At the r2SCAN + SOC level, p-type carriers in Dion–Jacobson NdO₇RbTa₂ (space group #123) shows a highest power factor over relaxation time (300 K) of 12 ×10¹⁰ W/(m K² s), a highest power factor over relaxation time (600 K) of 35 ×10¹⁰ W/(m K² s) and a highest power factor over relaxation time (900 K) of 46 ×10¹⁰ W/(m K² s).